Simulation summary

We ran rev-vdW-DF2 on an adlayer of atomic Cl on Rh(100) (1.16 nm² cell) and found that its ΔEf per adsorbate at 10.3 nm^-2 vs. Cl₂(g), mean is -1.79 eV and its ΔEf per adsorbate at 13.8 nm^-2 vs. Cl₂(g), mean is -1.09 eV.

We ran r2SCAN+rVV10//rev-vdW-DF2 on the CH₃CH(CH₂)CH₃-covered Al/Cu-terminated θ-CuAl₂(101) surface (simulation cell of 1.41 nm² in the surface plane) (remark: not checked against measurements) and found that its integral formation energy per adsorbate at 0.7 nm⁻², CH₄(g)/H₂(g) references is 2.20 eV, its integral formation energy per adsorbate at 1.4 nm⁻², CH₄(g)/H₂(g) references is 2.19 eV, its integral formation energy per adsorbate at 2.1 nm⁻², CH₄(g)/H₂(g) references is 2.16 eV, its integral formation energy per adsorbate at 2.8 nm⁻², CH₄(g)/H₂(g) references is 2.14 eV, its integral formation energy per adsorbate at 3.6 nm⁻², CH₄(g)/H₂(g) references is 2.14 eV and its integral formation energy per adsorbate at 4.3 nm⁻², CH₄(g)/H₂(g) references is 2.16 eV.